O8SrTa4 (space group No. 8) / r2SCAN meta-GGA / bulk modulus B 187 GPa
AlRu4Si3 (space group No. 229), (211)-oriented surface / r2SCAN meta-GGA / workfunction 4.61 eV
Be2CuInSe4 (space group No. 121) / HSE06 hybrid DFT / atomic volume 20.7 Å^3/atom
BeO5Si2 (space group No. 13) / r2SCAN meta-GGA / crystallographic density D_x 2.60 g/cc / E_compound − E_competing phases 30 meV atom⁻¹ / cohesive energy per atom 6.40 eV per atom
Rb7Na3Er4(IO3)F21 (space group R3) / HSE06 hybrid DFT (remark: 4f levels left out) / theoretical bandgap energy 6.53 eV
trirutile CoO6Ta2 / r²SCAN+U, with HSE06's ε∞ / ω_max(Γ) with LO–TO splitting 888 cm^-1 / zero-frequency birefringence 0
Be2GaLiSe4 (space group No. 31) / DD-RSH-CAM with spin-orbit coupling / theoretical minimum direct energy gap less the fundamental gap with the dielectric-dependent range-separated hybrid DD-RSH-CAM 0.41 eV
Nb3OZr (space group No. 129) / r2SCAN meta-GGA / r2SCAN electron-phonon resistivity at 300 K in the lowest-resistivity direction 21.57 micro-ohm cm / maximum-to-minimum directional resistivity ratio from the r²SCAN functional 16.16 / ρ_ph(77 K) from Ziman's formula with r2SCAN 4.79 micro-ohm cm / phonon-limited temperature coefficient of resistivity α (r2SCAN, 300 K) 0.365 % per K / τ_Drude (300 K, r2SCAN) 4.7 fs / intraband plasma energy at the r2SCAN level 5.76 eV
KAg3Sn4Ge3Si3As12 (space group R3) / HSE06 hybrid DFT / theoretical bandgap energy 0.51 eV
Mg6GaO8 (space group Fm-3m) / r2SCAN meta-GGA / net spin moment 0.07 μB per atom
HfN4Zr2 (space group No. 122) / r2SCAN meta-GGA / net spin moment 0.00 μB per atom
Au5Na3S4 (space group No. 37), (001)-oriented surface / r2SCAN meta-GGA / surface energy per unit area 0.42 J/m²
Ti2Ni-type Hf2Ni / r2SCAN meta-GGA / formation energy -0.29 eV per atom
MgPt5Si (space group No. 123), spin-orbit: if heavy / Ziman's formula (on r²SCAN's electron-phonon coupling, with PBEsol's spin-orbit correction) / temperature coefficient of the phonon-limited resistivity at 300 K (r2SCAN, with any spin-orbit correction) 0.353 % per K
B2 HfRu / r2SCAN meta-GGA / net spin moment 0.00 μB per atom
RbBaSb (space group F-43m), (111) surface / r2SCAN meta-GGA / surface energy per unit area 0.23 J/m²
N3PSi (space group No. 9) / r2SCAN meta-GGA / theoretical bandgap energy 4.88 eV
Ba2KP (space group No. 166) / r2SCAN meta-GGA (remark: the magnetic order is undecided) / maximum on-site magnetic moment 0.04 μ_B / μ_0M_s 0.04 T / absolute value of the spin polarization at E_F 41 %
Ag3Ge3P6Sn2 (space group No. 217), temperature: 600, bands: hse06, carriers: holes, doping: 19 / r²SCAN's bands fitted to HSE06's (with spin-orbit coupling) / electronic band gap used (HSE06 hybrid functional, spin-orbit effects included) 0.46 eV
B2Fe3Ni3 (space group No. 4), (10-1)-oriented surface / r2SCAN meta-GGA / workfunction 4.74 eV
Ge2TeI2 (space group R-3m) / HSE06 hybrid DFT / theoretical bandgap energy 1.71 eV
CoFe2Ni (space group No. 123) / r2SCAN meta-GGA / formation energy -0.09 eV per atom
Ba3SrSc2Ta2O12 (space group Pn-3m) / r2SCAN meta-GGA / formation energy -3.49 eV per atom
PPtTa4 (space group No. 124), (101)-oriented surface / r2SCAN meta-GGA / surface energy per unit area 2.37 J/m²
OS3Zr2 (space group No. 11) / r²SCAN+rVV10 / theoretical E_g (direct) 1.66 eV
BF7S (space group No. 11) / r²SCAN+rVV10 / formation energy -2.37 eV per atom; vs measured: BF7S (phase not stated): formation enthalpy = -2025 kJ/mol (298 K)
B8Cr3V (space group No. 6) / DFT (PBEsol) / bulk modulus B 293 GPa
O6Ti2V (space group No. 136) / HSE06 hybrid DFT / theoretical E_g (direct) 2.83 eV
Cu2Pb4Se5 (space group No. 12) / r2SCAN meta-GGA / crystallographic density D_x 7.94 g/cc / E_compound − E_competing phases 44 meV atom⁻¹ / cohesive energy per atom 3.37 eV per atom
O12Rb2Sb2UW (space group No. 26), temperature: 300 / r2SCAN meta-GGA / maximum directional lattice thermal conductivity at 300 K from the Boltzmann transport equation with r2SCAN 1.21 W/m·K / lattice contribution to the thermal conductivity at 300 K (directional average, single isotope per element, r2SCAN + BTE) 1.12 W/m·K / relative weight of four-phonon processes in the scattering of heat-conducting phonons at 300 K (r2SCAN Boltzmann transport) 11.0 % / κ-weighted median phonon MFP (r2SCAN, BTE, 300 K) 1.6 nm / κ_L along a at 300 K (BTE, r2SCAN) 1.21 W/m·K / component of the lattice thermal conductivity tensor along b at 300 K (DFT-r2SCAN, BTE) 1.07 W/m·K
AgAsCd2I2 (space group No. 119) / HSE06 hybrid DFT / theoretical bandgap energy 1.59 eV
HfIr2 (space group Fm-3m) / r2SCAN meta-GGA / bulk modulus B 188 GPa